Simulation summary

r²SCAN with HSE06 band edges gives RhTe on ZnSe(001) (remark: this method failed its lab check) an electron barrier of 1.79 eV and a hole barrier of 0.50 eV. r²SCAN with HSE06 band edges gives cadmium sulfide (0001) covered by molybdenum mononitride (remark: this method failed a lab check: a barrier's change between two contacts on one III–V crystal; this method failed a lab check: a barrier's change between two nitrides or other such compounds on Si or Ge) an electron barrier of 0.22 eV and a hole barrier of 1.95 eV. r²SCAN+rVV10 with HSE06 band edges gives a ruthenium aluminide (110)/Sn-terminated calcium stannate (010) (orthorhombic perovskite structure) stack (remark: the interface didn't stay intact) an electron barrier of 1.29 eV. r²SCAN with HSE06 band edges gives 6H-SiC(000$\bar{1}$) covered by PtSb (remark: this method failed its lab check) an electron barrier of 0.84 eV and a hole barrier of 2.07 eV. r²SCAN+rVV10 with HSE06 band edges predicts that Fm-3m Ni(111) on Pmc21 AlInN2(010) [wurtzite (10-10)] (remark: this method failed a lab check: a barrier's change between two metals on one substrate) has an electron barrier of 0.79 eV and a hole barrier of 1.73 eV. r²SCAN with HSE06 band edges gives La5Si3 on Si(001), with segregated Ge (remark: this method failed its lab check) an electron barrier of 0.31 eV and a hole barrier of 0.81 eV. r²SCAN with HSE06 band edges gives 3C-SiC(100) covered by RhPb (remark: this method failed its lab check) an electron barrier of 0.78 eV and a hole barrier of 1.45 eV. r²SCAN with HSE06 band edges predicts that 3C-SiC(100) covered by RuZn$_3$ (remark: this method failed its lab check) has an electron barrier of 0.33 eV and a hole barrier of 1.89 eV.